DFT results

* monoclinic potassium indium uranium bromide K2InUBr6 in No. 12: r2SCAN+U hole mass (along b) 29 m_e, hole mass (at 2° from c) 40 m_e
* rhombohedral TlAgB2Cl8 in No. 148: r2SCAN+rVV10 hole mass (in the ab plane) 3.4 m_e, hole mass (along c) 19 m_e